Calculated properties

- rock-salt InP (space group Fm-3m): BLYP mean density of states in a window of roughly ±0.2 eV centred on EF 0.680 states/eV per atom, average vF 6.513 10⁵ m/s, Hill shear modulus 28.61 GPa, modulus of elasticity (Hill average) 72.99 GPa, elastic stiffness coefficient c11 103.8 GPa, elastic stiffness coefficient c12 29.40 GPa [measured: InP (zincblende, F-43m): shear modulus = 36.5 GPa (isotropic polycrystal average), Young's modulus = 92 GPa (single crystal, 300 K, any direction within (111) plane, derived from measured elastic constants, ultrasound velocity)]
- HfZrVSe6 (space group #146): LDA mean density of states in a window of roughly ±0.2 eV centred on EF 0.533 states/eV per atom, spin polarization ratio near the Fermi energy 76.19 %, maximum site-projected spin moment 1.096 Bohr magnetons
- TaSn2S6 (space group #148), sheared by +0.75% between the [11-20] and [0001] axes: r2SCAN+rVV10 mean density of states in a window of roughly ±0.2 eV centred on EF 0.222 states/eV per atom, E_strain 0.036 meV atom⁻¹, stress in shear 0.068 GPa
- MgScPt4Ga2 (space group Amm2): optPBE-vdW mean density of states in a window of roughly ±0.2 eV centred on EF 0.340 states/eV per atom